Computed values

r2SCAN meta-GGA run on In2Ga3P5 (C2) (remark: doubtful: it includes the strain energy of another functional's geometry) finished: energy of formation = -0.4 eV/atom
PET-MAD-S 1.6 (machine-learned potential) run on GeScSbS4 (I-4m2) finished: energy of formation = -0.8 eV/atom
PET-MAD-S 1.6 (machine-learned potential) run on Hg2AuBi (F-43m) finished: energy of formation = 0.2 eV/atom
MACE-MPA-0 (machine-learned potential) run on ordered Hf0.25Zr0.75Se2 (I-42m) finished: energy of formation = -1.1 eV/atom
LAK run on alpha-BaSnP2O8 (remark: doubtful: it includes the strain energy of another functional's geometry) finished: energy of formation = -2.7 eV/atom
DFT (PBE) run on ordered Cd0.5Zn0.5SnO3 (R3) finished: energy of formation = -1.5 eV/atom
DFT (PBE) run on NaAg3Cl4 (P-43m) finished: energy of formation = -0.8 eV/atom
DFT (PBE) run on YSc2GaN4 (I-4m2) finished: energy of formation = -1.3 eV/atom
MACE-MPA-0 (machine-learned potential) run on InB2P3 (Cmcm) (remark: doubtful: it includes the strain energy of another functional's geometry) finished: energy of formation = 0.3 eV/atom
r2SCAN meta-GGA run on Ti2NbVO8 (Pmmm) (remark: doubtful: it includes the strain energy of another functional's geometry) finished: energy of formation = -3.1 eV/atom
PET-OMat-S (machine-learned potential) run on CoPtMnNi (P4mm) (remark: doubtful: it relaxed to a cell whose proportions differ from the given one's by over 8%) finished: energy of formation = 0.0 eV/atom
DFT (PBE) run on Hf4Ni7Ge6 (Im-3m) finished: energy of formation = -0.6 eV/atom
PW91 run on SnZn2O3 (Imm2) (remark: doubtful: it includes the strain energy of another functional's geometry) finished: energy of formation = -1.4 eV/atom
PET-MAD-S 1.6 (machine-learned potential) run on In5AlN6 (P31m) finished: energy of formation = -0.4 eV/atom
PET-MAD-S 1.6 (machine-learned potential) run on TaHfC2 (P-6m2) finished: energy of formation = -0.3 eV/atom
r²SCAN+D3(BJ) run on GaB3N2Sb2 (Cm) (remark: doubtful: it includes the strain energy of another functional's geometry) finished: energy of formation = 0.0 eV/atom